{"formula": "Zn4MnSe5", "sg": "#160", "xc": "r2SCAN", "electric field gradient (EFG) Vzz at manganese nuclei [×10²¹ V/m²]": -0.43, "ηQ(Mn)": 0.79, "magnitude of CQ(Mn) [MHz]": 3.42, "highest-frequency Mn NQR line [MHz]": 0.937}
{"formula": "Mg2ZnO3", "sg": "#9", "xc": "r2SCAN", "electric field gradient (EFG) Vzz at zinc nuclei [×10²¹ V/m²]": 0.33, "ηQ(Zn)": 0.80, "magnitude of CQ(Zn) [MHz]": 0.960, "highest-frequency Zn NQR line [MHz]": 0.262}
{"formula": "KYGeCl6", "sg": "#163", "xc": "r2SCAN+rVV10", "electric field gradient (EFG) Vzz at germanium nuclei [×10²¹ V/m²]": 0.139, "ηQ(Ge)": 0.00, "magnitude of CQ(Ge) [MHz]": 0.657, "highest-frequency Ge NQR line [MHz]": 0.109, "electric field gradient (EFG) Vzz at chlorine nuclei [×10²¹ V/m²]": -5.44, "ηQ(Cl)": 0.90}
{"formula": "CsNa2Ca2F7", "sg": "#139", "xc": "r2SCAN", "electric field gradient (EFG) Vzz at cesium nuclei [×10²¹ V/m²]": -2.88, "ηQ(Cs)": 0.00, "magnitude of CQ(Cs) [MHz]": 0.239, "highest-frequency Cs NQR line [MHz]": 0.051, "electric field gradient (EFG) Vzz at sodium nuclei [×10²¹ V/m²]": 0.65, "ηQ(Na)": 0.00}
{"formula": "Ca3Ag2Ga4", "sg": "#12", "xc": "r2SCAN", "electric field gradient (EFG) Vzz at silver nuclei [×10²¹ V/m²]": 16.0, "ηQ(Ag)": 0.07}
{"formula": "brownmillerite Sr2In2O5", "sg": "#46", "xc": "r2SCAN", "electric field gradient (EFG) Vzz at strontium nuclei [×10²¹ V/m²]": -4.39, "ηQ(Sr)": 0.74, "magnitude of CQ(Sr) [MHz]": 32.4, "highest-frequency Sr NQR line [MHz]": 5.15}
{"formula": "Ba4NiRe2O12", "sg": "#166", "xc": "r2SCAN+U", "electric field gradient (EFG) Vzz at nickel nuclei [×10²¹ V/m²]": -0.086, "ηQ(Ni)": 0.00, "magnitude of CQ(Ni) [MHz]": 0.336, "highest-frequency Ni NQR line [MHz]": 0.168, "electric field gradient (EFG) Vzz at rhenium nuclei [×10²¹ V/m²]": 3.94, "ηQ(Re)": 0.00}
{"formula": "LaCdTl", "sg": "#194", "xc": "r2SCAN", "electric field gradient (EFG) Vzz at lanthanum nuclei [×10²¹ V/m²]": -1.03, "ηQ(La)": 0.00, "magnitude of CQ(La) [MHz]": 5.15, "highest-frequency La NQR line [MHz]": 1.10, "electric field gradient (EFG) Vzz at cadmium nuclei [×10²¹ V/m²]": 9.80, "ηQ(Cd)": 0.00}